Simulation summary

| compound | space group | system | functional | mean outward shift of the defect site's first shell of neighbours [Å] | largest shift of a host atom [Å] |
|---|---|---|---|---|---|
| GeSiO4 | I-4 | neutral O vacancy, 30-atom cell | GGA-PBE | -0.294 | 0.611 |
| beta-Si3N4 | P63/m | neutral N vacancy (site 2 of 2), 28-atom cell | LDA | -0.105 | 0.214 |
| tetragonal HfN₃Ti₂ | I4/mmm | neutral N vacancy (next to 4 Hf and 2 Ti), periodic cell with 30 atoms | r²SCAN | 0.024 | 0.034 |
| orthorhombic As₂Ga₃InSb₂ | Amm2 | neutral Ga vacancy (site 1 of 2), periodic cell with 32 atoms | GGA-PBE | -0.247 | 0.334 |